DFT results

(101)-oriented alpha-cristobalite SiO$_2$ with 4.9 Q3 Si-OH surface sites per nm², band of the O-H stretch of weakly hydrogen-bonded OH bonded to Si (2 modes per cell) at the reacting site before the step O-H* + SiMe3Cl → O-SiMe2Cl* + CH4, supercell cross-section 1.6 nm² by r2SCAN+rVV10 → mean bond length ⟨r⟩ of the stretching bonds 0.968 angstrom, Cartesian harmonic force constant k coupling the two atoms along their bond 47.1 eV/Å², hydrogen-to-oxygen distance in the hydrogen bond 2.30 angstrom
dimerized Si(100) slab (2×1 reconstruction, one terminal H per dimer atom), band of the antisymmetric C-H stretch of CH3 bonded to N (the lower in wavenumber of 2 such; 5 modes per cell) at the reacting site after the step Si-H* + Hf(NEtMe)4 → Si-Hf(NEtMe)3* + HNEtMe, supercell cross-section 1.2 nm² by rev-vdW-DF2 (remark: the product may have lower forms) → mean bond length ⟨r⟩ of the stretching bonds 1.108 angstrom
β-Si$_3$N$_4$(0001) with 6.0 NH$_2$/nm² and 6.0 NH/nm², band of the symmetric N-H stretch of hydrogen-bonded NH2 bonded to Hf and Si (one mode per cell) at the reacting site before the step N-HfCl3* + NH3 → N-HfCl2(NH2)* + HCl (earlier: HfCl4 binds at N-H and loses Cl as HCl), supercell cross-section 1.5 nm² by r2SCAN+rVV10 → mean bond length ⟨r⟩ of the stretching bonds 1.021 angstrom, Cartesian harmonic force constant k coupling the two atoms along their bond 38.2 eV/Å², hydrogen-to-chlorine distance in the hydrogen bond 2.29 angstrom